First-principles data

Q: What does DFT-r2SCAN give for Co2PdTe4 (space group Fd-3m, #227)?
A: The plasma frequency is 2.51 eV, the rms Fermi velocity is 3.98 ×10⁵ m/s and the resistivity times mean free path is 37.1 ×10⁻¹⁶ Ω m².

Q: What does DFT-HSE06 give for K3NpF8 (space group I4/mmm, #139)?
A: The calculated band gap is 3.40 eV.

Q: What does DFT-r2SCAN give for ZrNiPdAl (space group P-3m1, #164)?
A: The quadrupole coupling size (Ni) is 4.30 MHz, the highest NQR line (Ni) is 2.15 MHz, the field gradient Vzz (Pd) is -6.97 ×10²¹ V/m², the field gradient's asymmetry (Pd) is 0.00, the quadrupole coupling size (Pd) is 111 MHz and the highest NQR line (Pd) is 33.3 MHz.

Task: estimate the DFT-r2SCAN result for WMo2 (space group Cmcm, #63).
Answer: mean Bader basin volume (W) 16.8 Å³ and mean Bader basin volume (Mo) 15.2 Å³